Simulation summary

| Crystal | Case | Method | Remark | Result |
|---|---|---|---|---|
| amorphous gallium zinc oxide with an atomic Ga:Zn ratio of 1:1 | O atom (bonded to 1 Ga and 3 Zn; 3.55 Å from the defect) at interstitial H (charge -1; as H on metal; nearest metals Zn at 1.7 Å, Zn at 1.9 Å, Zn at 2.3 Å, Zn at 2.8 Å and Zn at 3.0 Å) | HSE06 on r²SCAN geometries | such values missed their lab check; a learned potential made the glass; usually not the lowest form at this charge; includes a lasting rearrangement of the glass | ¹⁷O C_Q -3.34 MHz |
| hydroxylated α-Al₂O₃(0001) surface with 15.3 bridging OH groups per nm² | band of the O-H stretch of OH bonded to two Al (the lower in wavenumber of 2 such; one mode per cell) at the reacting site before the step O-H* + O-HfCl3* → (O)2HfCl2* + HCl (earlier: HfCl4 binds at O-H and loses Cl as HCl), 1.4 nm² cell | r²SCAN+rVV10 | such values missed their lab check in r2SCAN+rVV10 | harmonic frequency 3789 cm-1; anharmonic wavenumber estimated from a Morse potential 3601 cm-1; harmonic vibrational frequency upon H-to-D isotopic substitution 2756 cm-1 |